Simulation summary

Within a learned potential, harmonic, on a structure that the potential relaxed and DFT didn't, ReOs2Sn3As4 (I4/mmm) (element: Sn) is found to have a lowest Γ-point optical phonon frequency from a machine-learned potential (negative if imaginary) of 77 cm^-1, a ML-potential frequency of the top Gamma-point phonon excluding the LO shift of 272 cm^-1, a lowest phonon frequency at cell-doubling wavevectors from a machine-learning potential (negative if imaginary) of 66 cm^-1, a frequency of the most unstable phonon mode with a machine-learned interatomic potential (negative, or 0 if all modes are stable) of 0 cm^-1, a MLIP maximum phonon frequency of 275 cm^-1 and a ⟨ωph⟩ (ML potential) of 170 cm^-1. C15 LaRu2 (Fd-3m) was studied in r2SCAN+rVV10, where its ρ equals 10.13 g/cm^3, its E_coh per atom equals 5.97 eV per atom and its total DOS at the Fermi energy equals 0.946 per eV per atom. Mo2IrB2 (P4/mbm) (wavelength: 633, thickness: 10) was studied in DFT-PBEsol, where its smallest eigenvalue of the plasma frequency tensor equals 2.65 eV, its 633 nm reflectivity equals 55 %, its LSPR quality factor −ε′/ε″ (λ = 633 nm) equals 0.00, its lightness index L* equals 79, its a* value equals 0.00 and its yellowness (b*) equals -2. ThO2 (Fm-3m) was studied in HSE06, on the structure from r2SCAN, of the electrons alone, at long wavelengths, where its n_HSE06 equals 2.065 and its birefringence at the HSE06 level equals 0.000. Measurements on ThO2 (Fm-3m) find a refractive index of 2.2 (visible spectrum). Within r2SCAN+rVV10, HgBi (P4/mmm) (no spin) is found to have an enthalpy of formation of 0.16 eV per atom. Within r2SCAN+rVV10, SrI2 (Pnma) is found to have an enthalpy of formation of -1.94 eV per atom. Experimentally, SrI2 (Pbca) has a formation enthalpy of -1.97 eV/atom (298 K). TaSiTe (P4/nmm) was studied in DFT-PBEsol, where its enthalpy of formation equals -0.43 eV per atom. DyRh3B2 (P6/mmm) was studied in DFT-r2SCAN, where its relative spread of the superconducting gap Δk across the Fermi surface in r2SCAN equals 94 %, its coherence length ξ of the defect-free superconductor calculated with the r2SCAN functional equals 99 nm, its intrinsic London penetration depth calculated with r²SCAN equals 53 nm, its r2SCAN-calculated λ × mean-squared phonon energy equals 429 meV² and its r2SCAN logarithmically averaged phonon energy ħω_log equals 12.9 meV. ThBeSi (I4_1md) was studied in DFT-PBEsol, where its ρ equals 8.00 g/cm^3 and its total DOS at the Fermi energy equals 0.09 per eV per atom. TmIrSn (P-62m) was studied in DFT-r2SCAN, where its mean atomic volume equals 20.4 Å^3/atom. Within DFT-r2SCAN, Re4Tc (R-3m) (wavelength: 633, thickness: 10) is found to have a smallest eigenvalue of the plasma frequency tensor of 5.21 eV, a middle principal plasma frequency normalised by the highest of 1, a 633 nm reflectivity of 67 %, a LSPR quality factor −ε′/ε″ (λ = 633 nm) of 0.39, a lightness index L* of 82 and an a* value of 5. Within optB86b-vdW, CdS (P3m1) is found to have an enthalpy of formation of -0.59 eV per atom. In the lab, CdS (α, wurtzite, P63mc) shows a formation enthalpy of -34.5 kcal/mol (298 K). Ba2PbBi2 (Immm) was studied in PBEsol, Reuss's bound at 300 K, where its BR (300 K, PBEsol) equals 32.6 GPa. Within DFT-r2SCAN, Mg2Sb (F-43m) is found to have a calculated Eg of 0.00 eV. Within DFT-HSE06, Na2O2 (Cmce) is found to have a calculated Eg of 4.51 eV. Within DFT-r2SCAN, Ba2HoTaO6 (I4/m) (remark: 4f moments left out) is found to have a magnetic moment per atom of 0.00 μB per atom. Within r2SCAN+rVV10, LaOBr (P4/nmm) is found to have a magnetic moment per atom of 0.00 μB per atom. Within DD-r2SCANH with spin-orbit coupling, HgH2PO4 (P-1) is found to have a calculated Eg of 6.15 eV. TlPO2F2 (I4_1) was studied in DFT-r2SCAN, where its magnetic moment per atom equals 0.00 μB per atom. Within DFT-r2SCAN, Ba3Zn2As2O2 (R-3m) is found to have a calculated Kane energy at the minimum direct band gap of 0.00 eV and a calculated optical absorption edge minus bandgap of 0.98 eV. LuSI (R-3m) (temperature: 300, carriers: holes, doping: 19) was studied in phonons at Γ and the response to a field (r2SCAN+rVV10), where its static relative permittivity supplied to AMSET equals 9.3 and its ħω_po equals 22 meV. Within DFT-r2SCAN, MgRuSb (F-43m) is found to have an enthalpy of formation of -0.16 eV per atom. InAlS3 (Cc) was studied in HSE06+D3, where its mean atomic volume equals 22.8 Å^3/atom. Within r2SCAN+rVV10, from the Fermi surface, NiGaSi2 (P3m1) is found to have a direction-averaged plasma frequency of 4.43 eV. Within evGW0, K3PdH3 (P4/mmm) is found to have a calculated Eg of 2.29 eV. Within DFT-r2SCAN, BaCu3Te3 (P4/nmm) is found to have a mean atomic volume of 25.1 Å^3/atom. Mg2SbN3 (Cmcm) was studied in r2SCAN+rVV10, where its ρ equals 4.67 g/cm^3 and its E_coh per atom equals 4.01 eV per atom. Hf4CN3 (Pm-3m) was studied in isotropic Eliashberg theory in PBEsol, where its superconducting transition temperature from isotropic Eliashberg theory equals 3.1 K. Within DFT-r2SCAN, LaIrGe (I4_1md) is found to have a mean atomic volume of 22.8 Å^3/atom. Li4ZnSi2 (R-3m) (wavelength: 633, thickness: 10) was studied in r2SCAN+rVV10, for the best-conducting or the mean polarisation, where its lowest plasmon energy for the electric field along the most conductive direction or averaged over directions equals 0.86 eV. Within DFT-r2SCAN, Tc5ZnGa3Si6 (P-1) is found to have a mean atomic volume of 13.3 Å^3/atom. Within DFT-r2SCAN, Be2W2BN5 (R3m) is found to have a largest principal effective mass of holes of 0.77 m0, a VB1–VB2 splitting at the VBM of 1.23 eV, a minimum interband spacing to the next-higher band over near-edge electron states of 0.08 eV and a closest approach in energy of the top valence band to the next lower band around the VBM of 0.77 eV.